Zr<sub>6</sub>HfGeO<sub>16</sub> [C2, no. 5] by DFT-PBEsol → effective mass of electrons 1.57 m₀
wurtzite Si<sub>0.5</sub>Ge<sub>0.5</sub> [P6<sub>3</sub>mc, no. 186], +3% (0001) biaxial strain by SCAN (remark: doubtful: the gap is so narrow that the bands may be inverted) → effective mass of electrons 0.13 m₀
SnGe<sub>3</sub>TeSe<sub>3</sub> [Pm, no. 6], (001)-plane biaxial strain: +2.4%, cell clamped out of plane by DFT (LDA) → effective mass of electrons 0.22 m₀
GaAlN2 [P3m1] by DFT-r2SCAN → effective mass of electrons 0.27 m₀
Cd<sub>2</sub>ZnTe<sub>3</sub> [Cmc2<sub>1</sub>, no. 36], (010)-plane biaxial strain: +2%, cell clamped out of plane by DFT-PBE → effective mass of electrons 0.05 m₀
PbAl<sub>2</sub>ZrO<sub>6</sub> [P4/mmm, no. 123] by DFT-PBE → effective mass of electrons 0.71 m₀
PbSnI4 [R-3m], +1% biaxial strain in the (0001) plane by rev-vdW-DF2 → effective mass of electrons 0.34 m₀
SiO2 [Fd-3m], +3.6% uniaxial strain along [001], other dimensions held by GLLB-SC → effective mass of electrons 0.61 m₀ [lab value: SiO2 (amorphous): electron mass = 0.5 m_e (film, tunnelling effective mass, thermally grown thin oxide, Fowler-Nordheim tunnelling)]